First-principles data

Formula & Space group & System & Method & Result \\
\hline
B3 aluminum monophosphide & - & Si_i defect & DD-RSH-CAM & distance from the Si atom to its nearest neighbour, Al (charge +2) 2.57 Å; distance from the Si atom to its nearest neighbour, P (charge +1) 2.26 Å; distance from the Si atom to its nearest neighbour, P (charge 0) 2.27 Å \\
wurtzite AlN & P63mc & Si on N's site & DD-RSH-CAM & distance from the Si atom to its nearest neighbour, Al (charge 0) 2.23 Å; displacement of the Si atom from the lattice site (charge 0) 0.11 Å; distance from the Si atom to its nearest neighbour, Al (charge -1) 2.20 Å; displacement of the Si atom from the lattice site (charge -1) 0.02 Å \\